Crystal & Case & Functional & Remark & N–H separation at the saddle point for the bond that forms [Å] & d$_{TS}$(O–H) of the bond cleaved in the reaction [Å] & Lower bound on the saddle-point imaginary frequency [1/cm] \\
\hline
amorphous HfO2 with 6.7 OH per nm² & reaction Hf(NEtMe)4 → HfC12H32N4(H)* (in which the surface's O-H bond parts, with what it took from the surface in brackets; Hf(NEtMe)4 = tetrakis(ethylmethylamido)hafnium), 1.19 nm² cell & r2SCAN+rVV10 & one patch of a glass that a learned potential made & 1.40 & 1.14 & 465 \\